DFT results

r²SCAN gives the (100) surface of PdCrO4 (I41md) (9.5 Å film) a mean distance to the nearest neighbour of 1.847 Å, a distance between the film's outermost nuclei of 8.778 Å and a shortest distance between two atoms of 1.666 Å.
rev-vdW-DF2 gives a CuIrS2(11-20) slab (R-3m, no. 166) (3.6 Å thick film) a calculated band gap of 0.00 eV.
r²SCAN predicts that substitutional As on the Al site (As_Al) in Ti3AlC (C2/m, no. 12) (on 1 of 7 sublattice sites) has a density of states within about 0.4 eV of the Fermi level of 0.731 states/eV per atom.
BEEF-vdW predicts that TiAuZnAl (P2/m) has a density of states within about 0.4 eV of the Fermi level of 0.653 states/eV per atom.